First-principles data

| Crystal | Space group | System | Theory | Theoretical largest spacing between adjacent energy levels near the Fermi level [eV] | Theoretical occupied-unoccupied gap [eV] |
|---|---|---|---|---|---|
| trigonal Ga3Al3P5Sb | P3m1, trigonal | Zn incorporated on the Al sublattice (ZnAl) (site 1 of 3), 1 in 9 | HSE06 hybrid DFT | 0.452 | 0.000 |